HgRh2NiC (P4/mmm); MS1; DOS near EF (about ±0.2 eV) 0.369 states/eV per atom
LaIrP (I41md); optB88-vdW; DOS near EF (about ±0.2 eV) 0.615 states/eV per atom